Calculated properties

formula	system	theory	remark	result
C in place of Si close to the boundary between the SiO₂ film and the 4H-SiC(112̄0) substrate	site with 1 C and 3 O neighbors in amorphous SiO₂, 0.6 Å away from interface 2	HISS	one site in one model; the same calculation in HSE06 missed its lab check	effective correlation energy U_eff at charge state +1 -0.04 eV
amorphous In-Ga-Zn oxide (In:Ga:Zn = 1:1:4)	O atom (of those within 4 Å) whose 1s level changes most at an O vacancy (charge 0)	HSE06 on r²SCAN geometries	such values missed their lab check; a learned potential made the glass; some sites may ionize in a larger cell; some sites include a lasting rearrangement of the glass	average absolute ¹⁷O quadrupole coupling constant C_Q for 25 sites 2.99 MHz; 25-site minimum of the magnitude of C_Q = eQV_zz/h for O-17 1.04 MHz; largest absolute ¹⁷O quadrupole coupling constant C_Q among 25 sites 5.67 MHz; 1σ variation over 25 sites in the unsigned ¹⁷O NMR quadrupolar coupling C_Q 1.23 MHz; ¹⁷O C_Q magnitude (mean of the 5 sites with 1 Ga and 3 Zn neighbors) 2.36 MHz; ¹⁷O C_Q magnitude (mean of the 3 sites with 2 In and 2 Zn neighbors) 2.66 MHz
sphalerite-type AlN with Be and Ti occupying 4.17% and 4.17% of the cation sublattice, respectively	zero stress, one Al₄₄Be₂Ti₂N₄₈ special quasirandom structure (SQS)	PBEsol	not checked against measurements	energy referenced to the wurtzite polymorph 53.5 meV per formula unit
a shorted capacitor of wurtzite AlN (0001) between Pt(111) electrodes	8 cation planes thick, fcc Pt strained to fit the film, abrupt single-domain model, with 1/3 N removed for each outermost cation at its top interface, polarized away from the top interface	LDA on r²SCAN+rVV10 geometries	the same calculation in HSE06 missed its lab check; an electrode reconstructed	Φn (P pointing away from the interface) 2.52 eV; Φn (P pointing toward the interface) 2.99 eV; φBp at the interface where P points from the electrode into the film 1.81 eV; Schottky barrier for holes ΦBp (P toward the contact) 1.34 eV